Task: estimate the PBEsol ΔSCF on r²SCAN+rVV10 geometries result for a surface Hf atom (bonded to 5 O and F, and to C of the adsorbate; 3.3 Å below the adsorbate-free surface's top heavy atom) beside intact adsorbed AlMe3 on amorphous HfO2 with 6.7 F per nm² (coverage 0.84 per nm²) (remark: its lab check passed, but had no case like this; one small patch, and a learned potential made the glass; the surface is metastable, as it has a lower form; its calibration, in a metal, may not carry over; less sure for a transition metal in a compound).
Answer: BE(Hf 4f7/2) relative to E_vac of the surface prior to adsorption (single-line experimental calibration) 22.25 eV